Calculated properties

## amorphous HfO2 with 6.7 OH per nm², reaction O-H* + Hf(MeCp)2Me2 → O-Hf(MeCp)Me2* + MeCpH (Hf(MeCp)2Me2 = dimethylbis(methylcyclopentadienyl)hafnium) at a full inhibitor layer of acetylacetone (enol) (bound by Hacac + OH* → C5H7O2* + H2O; 3.3 per nm²), less one molecule per cell,, 1.19 nm² cell
HSE06-D3(BJ)//r²SCAN+rVV10 results
remark: not checked against measurements; from a constrained structure, not a true saddle; one patch of a glass that a learned potential made
transition-state energy referenced to the reactants at infinite separation: 3.22 eV
E_TS − E_IS, with the adsorbed state as initial state (IS): 4.02 eV
ΔE_TS, inhibited minus uninhibited surface, each at its best site: 3.39 eV